DFT results

aqueous cleavage of the Ga-O bond of [Ga(OH)3-OSi(OH)3]⁻ (a cluster model of a silicate of Ga) by HF with H3O⁺, pathway with the new ligand coordinating to the metal first, 3 additional explicit waters, preformed etchant complex at 1 mol/L by ωB97M-V/C-PCM//B3LYP-D4 (remark: this method missed its lab check; the metal has fewer neighbors than in many solids, so may react far more easily than its film; the metal may hold too few waters; ωB97M-V's barriers on metals are below measured ones; forms with a further bridge, which can be much lower, were left out) -> Gibbs energy barrier at 25 °C (largest rise from the reactants or any minimum reached first) 32.1 kJ/mol, log10 of the Eyring rate per bond in s⁻¹ (25 °C, 1 mol/L of preassociated etchant) 7.2
polar orthorhombic (Pca21) HfO2 with Gd on 6.25% of the cation sites, Ti on 3.12% of the cation sites and compensating vacancies on 1.56% of the O sites, stress-free, one quasi-random Hf29Gd2TiO63 cell, single domain, axis 1 the long one and 3 along the polarization as counted from fluorite by DFT-PBEsol (remark: not checked against measurements) -> piezoelectric constant d33 -1.5 pm/V, piezoelectric constant d31 -2.8 pm/V, piezoelectric constant d32 -1.8 pm/V, piezoelectric constant d15 -2.1 pm/V, piezoelectric constant d24 9.0 pm/V, piezoelectric constant d33,f of a clamped film (along c) -3.03 pm/V
4H-SiC (P63mc), interstitial Zn, 4H polytype, charge +2 by HSE06 (partly with r²SCAN force constants) + T-matrix (remark: not checked against measurements; the defect's scattering is probably a little low; a weak resonance can come from the cell's size) -> resonant phonon-scattering frequency 5.3 THz
Cu(hfac)(vtms) adsorbed on Al-terminated θ-CuAl2(001) precovered with 21.9 Cu per nm², 1.83 nm² cell, hfac: hexafluoroacetylacetonate, vtms: vinyltrimethylsilane, SiC5H12 by rev-vdW-DF2 (remark: the surface itself rearranges; the layer rearranges into a lower form than its reference; it may split as it lands; the layer is metastable) -> net Bader charge on the adsorbate -0.59 e, work function change on adsorption -0.15 eV, highest harmonic wavenumber of the adsorbate 3097 cm-1